First-principles data

theta-alumina, (100) slab, d_slab = 5.7 Å by MACE-MPA-0 (machine-learned potential) => E_surf 0.58 J m⁻² [lab value: Al2O3 (phase not stated): mean surface energy 0.9 J/m²]
YScInN₃ in Imm2, (010) slab, d_slab = 9.5 Å by DFT-r2SCAN => E_surf 1.06 J m⁻²
rock salt calcium selenide in Fm3̄m, (001) slab, d_slab = 11.8 Å by DFT-PBE => E_surf 0.36 J m⁻²
dhcp palladium in P6₃/mmc, (101̄0) slab, d_slab = 7.1 Å by MACE-MPA-0 (machine-learned potential) => E_surf 1.37 J m⁻² [lab value: Pd (fcc, Fm-3m): mean surface energy 2.1 J/m²]
NiAl₂ in P3̄m1, (112̄0) slab, d_slab = 11.1 Å by DFT-PBEsol => E_surf 1.60 J m⁻²
SrCu₂O₃ in Pmmn, (100) slab, d_slab = 4.0 Å by DFT-PBE => E_surf 0.81 J m⁻²
GeSiN₂O in P2₁, (001) slab, d_slab = 19.2 Å by DFT-PBEsol => E_surf 1.59 J m⁻²
nickel in Fm3̄m, (001) slab, d_slab = 5.2 Å by DFT-PBEsol => E_surf 2.67 J m⁻² [lab value: Ni (Fm-3m): mean surface energy 1.86 J/m² (in ultra high vacuum or helium)]
PtNiGe₂ in Pmc2₁, (010) slab, d_slab = 11.9 Å by PET-OMat-S (machine-learned potential) => E_surf 1.44 J m⁻²
hcp Ru in P63/mmc, (0001) surface, 12.7 Å film by WC (remark: doubtful: it includes the strain energy of another functional's geometry) => E_surf 2.99 J m⁻²
ordered Cd₀.₅Zn₀.₅S in P3m1, (112̄0) slab, d_slab = 3.9 Å by DFT-PBEsol => E_surf 0.33 J m⁻²
yttrium hexaboride in Pm3̄m, (111) slab, d_slab = 11.8 Å by DFT-PBEsol (remark: doubtful: it includes the strain energy of another functional's geometry) => E_surf 1.56 J m⁻²
Pt2Si in I4/mmm, (100) surface, 3.9 Å film by DFT-PBE (remark: doubtful: it includes the strain energy of another functional's geometry) => E_surf 1.51 J m⁻²
ordered CdSe₀.₈Te₀.₂ in I4̄m2, (100) slab, d_slab = 8.9 Å by PET-OMAD-S+D3(BJ) (machine-learned potential) => E_surf 0.53 J m⁻²
InGa₂P₃ in Imm2, (010) slab, d_slab = 17.7 Å by DFT-PBE (remark: doubtful: it includes the strain energy of another functional's geometry) => E_surf 0.73 J m⁻²
pyrite-type HAlO₂, (001) slab, d_slab = 9.5 Å by DFT-PBEsol => E_surf 0.94 J m⁻² [lab value: HAlO2 (boehmite, Cmcm): mean surface energy 0.5 J/m² (surface enthalpy)]
C49 titanium disilicide in Cmcm, (001) slab, d_slab = 5.4 Å by DFT-PBEsol (remark: doubtful: it includes the strain energy of another functional's geometry) => E_surf 1.97 J m⁻²
barium carbonate in Pnma, (001) slab, d_slab = 4.4 Å by PBE+D3(BJ) => E_surf 0.62 J m⁻²
Fe₂CoNi in P4/mmm, (110) slab, d_slab = 4.0 Å by PET-OMat-S (machine-learned potential) => E_surf 1.97 J m⁻²
low cristobalite (silica), (001) slab, d_slab = 5.3 Å by rigid-ion Morse (force field) => E_surf 2.30 J m⁻² [lab value: SiO2 (phase not stated): mean surface energy 0.287 J/m² (surface free energy in vacuo)]
TiNbSi4 in Amm2, (010) surface, 7.0 Å film by DFT-PBE (remark: doubtful: it includes the strain energy of another functional's geometry) => E_surf 1.77 J m⁻²
InGaAlBSb₄ in Cm, (010) slab, d_slab = 6.4 Å by PET-MAD-S 1.6 (machine-learned potential) => E_surf 0.47 J m⁻²
TiNbGe₄ in F222, (110) slab, d_slab = 6.5 Å by DFT-PBEsol => E_surf 1.61 J m⁻²
S in Pm-3m, (11-20) surface, 8.9 Å film by PBEsol+D3(BJ) (remark: doubtful: it includes the strain energy of another functional's geometry) => E_surf 0.70 J m⁻²
Cd3SSeTe in Imm2, (010) surface, 8.9 Å film by Stillinger-Weber (force field) => E_surf 0.72 J m⁻²
Ga₂AsCl in Pmn2₁, (100) slab, d_slab = 8.0 Å by PET-OMAD-S (machine-learned potential) => E_surf 0.20 J m⁻²
cubic indium nitride, (110) slab, d_slab = 7.1 Å by DFT-PBE (remark: doubtful: it includes the strain energy of another functional's geometry) => E_surf 1.30 J m⁻²
Ni3Sn4 in C2/m, (001) surface, 10.2 Å film by DFT-PBE => E_surf 0.85 J m⁻²
vacancy-ordered double perovskite cesium platinum iodide, (111) slab, d_slab = 6.5 Å by DFT-PBEsol => E_surf 0.07 J m⁻²
Y₂Pd₂Pb in P4/mbm, (100) slab, d_slab = 3.9 Å by rev-vdW-DF2 (remark: doubtful: it includes the strain energy of another functional's geometry) => E_surf 1.37 J m⁻²
NbVO5 in Cm, (010) surface, 9.2 Å film by DFT-PBE (remark: doubtful: it includes the strain energy of another functional's geometry) => E_surf 0.52 J m⁻²
ordered Cd₀.₅Mg₀.₅Te in P3m1, (112̄0) slab, d_slab = 4.6 Å by PET-MAD-S 1.6 (machine-learned potential) => E_surf 0.27 J m⁻²